DFT results

polar orthorhombic HfO2 (Pca21, No. 29), Mg_Hf center, spin state with total moment 1 μB for defect charge +1 and 0 μB for defect charge 0, metastable form of the defect at charge 0 by HSE06 (remark: the same atoms are lower as another defect) => mass-weighted displacement ΔQ between the charge states (+1/0) 3.05 amu^½ Å, largest displacement of an atom between the charge states (+1/0) 0.16 Å